First-principles data

- CaHf3Pd12 in P4/mmm: optPBE-vdW mean density of states in a window of roughly ±0.4 eV centred on E$_F$ 0.278 states/eV per atom
- YTi$_2$Co$_3$ intermetallic in #123, scandium dopant on a titanium site, 1 of 8 replaced: r2SCAN meta-GGA mean density of states in a window of roughly ±0.4 eV centred on E$_F$ 0.438 states/eV per atom, spin polarization P close to the Fermi level 44.36 %, total spin magnetic moment of the cell 8.234 μB, largest single-site spin moment (m$_{max}$) 1.340 μB
- CuAl$_7$ intermetallic in #123, neutral copper on the aluminum site (site 4 of 4), 32-atom supercell: HISS mean density of states in a window of roughly ±0.4 eV centred on E$_F$ 0.294 states/eV per atom
- Ca2Zn2Bi3 in P-1, neutral Bi interstitial, 28-atom cell: HSE06 hybrid DFT mean density of states in a window of roughly ±0.4 eV centred on E$_F$ 0.183 states/eV per atom
- Ti$_2$Hf$_2$MoC$_5$ (titanium hafnium molybdenum carbide) in #166, scandium dopant on a hafnium site, 1 of 8 replaced: DFT (PBEsol) (remark: doubtful: the cell isn't fully relaxed) mean density of states in a window of roughly ±0.4 eV centred on E$_F$ 0.239 states/eV per atom
- NbMo8 in I4/mmm: HLE17 mean density of states in a window of roughly ±0.4 eV centred on E$_F$ 0.740 states/eV per atom
- Mg$_2$ZnIn$_8$ intermetallic in #123, neutral zinc on the magnesium site, 33-atom supercell: r2SCAN meta-GGA mean density of states in a window of roughly ±0.4 eV centred on E$_F$ 0.411 states/eV per atom
- RuRhAl$_2$ intermetallic in #225, iridium dopant on a rhodium site, 1 of 8 replaced: DFT-LDA (remark: doubtful) mean density of states in a window of roughly ±0.4 eV centred on E$_F$ 0.424 states/eV per atom
- Fe2RhPd in P4/mmm, Au substituting for Pd, 1 in 8: HSEsol mean density of states in a window of roughly ±0.4 eV centred on E$_F$ 0.363 states/eV per atom, total spin magnetic moment of the cell 0.000 μB, largest single-site spin moment (m$_{max}$) 3.631 μB
- TaNb$_2$W$_3$ intermetallic in #10: MS-B86bl mean density of states in a window of roughly ±0.4 eV centred on E$_F$ 0.731 states/eV per atom
- PuCl$_3$ (plutonium trichloride) in #176, neutral plutonium-site vacancy, 24-atom supercell: PBEsol+SOC (remark: doubtful) mean density of states in a window of roughly ±0.4 eV centred on E$_F$ 1.161 states/eV per atom
- Pt$_2$S$_2$SeTe in #8: DFT-LDA (remark: doubtful: the average over energy may be far from the value at the Fermi level itself, and can even change the other way) mean density of states in a window of roughly ±0.4 eV centred on E$_F$ 0.236 states/eV per atom